Calculations on O on S's site next to Ti on Mo's site in 2H-MoS2 (space group P63/mmc) (2H polytype, at the measured lattice, charge -2, atom: Mo with 1 O at 2.06 Å and 5 S at 2.39 to 2.41 Å, 2.1 Å from the defect) with r²SCAN ΔSCF (remark: such values missed their lab check, which had only other elements) yield a Mo 3d BE shift vs. pristine crystal of -0.76 eV, an initial-state contribution to the Mo 3d core-level shift relative to the perfect crystal of -0.73 eV and a screening contribution to the Mo 3d binding-energy shift with respect to the pristine crystal of -0.03 eV.